We ran rev-vdW-DF2 on Cu(CH3NC(CH2)NCH3) adsorbed on Al/Cu-terminated θ-CuAl2(101) and found that its d_max(C-N) within the adsorbate is 1.48 Å.